First-principles data

According to r2SCAN+rVV10, a ferroelectric o-phase (Pca21) Hf0.5Zr0.5O2 (001) layer between two grounded W (110) contacts (8 cation planes thick, ordered alloy, bcc W strained to fit the film, abrupt single-domain model, polarization counted from cubic fluorite, with Pt in place of the metal of the electrode's first plane at its top interface, polarized toward the top interface, at the interface that the polarization points toward) (remark: not checked against measurements; an electrode reconstructed; the film reconstructed here) has an areal number density of film O to electrode Pt contacts of 5.0 per nm², a minimum distance between O in the film and Pt in the electrode of 2.20 Å, a mean interfacial bond length between film O and electrode Pt of 2.25 Å, an areal number density of film Hf to electrode Pt contacts of 12.6 per nm², a minimum distance between Hf in the film and Pt in the electrode of 2.71 Å and a mean interfacial bond length between film Hf and electrode Pt of 3.23 Å. At the r2SCAN+rVV10 level, the short-circuited Pt/o-Hf0.5Zr0.5O2/Pt heterostructure (polar Pca2_1 phase, all layers (111)-oriented) (6 cation planes thick, ordered alloy, fcc Pt strained to fit the film, abrupt single-domain model, polarization counted from cubic fluorite, with W in place of all the outermost cations and 1 O added for each outermost cation at its top interface, polarized toward the top interface, at the interface that the polarization points away from) (remark: not checked against measurements; an electrode reconstructed; the film became distorted at an interface) shows an areal number density of film O to electrode Pt contacts of 6.6 per nm², a minimum distance between O in the film and Pt in the electrode of 2.02 Å, a mean interfacial bond length between film O and electrode Pt of 2.13 Å, an areal number density of film Hf to electrode Pt contacts of 13.3 per nm², a minimum distance between Hf in the film and Pt in the electrode of 3.04 Å and a mean interfacial bond length between film Hf and electrode Pt of 3.45 Å.